Simulation summary

| crystal | space group | method | E_form [eV per atom] |
|---|---|---|---|
| Ba2VInAl2S8 | No. 111 | DFT (PBEsol) | -1.30 |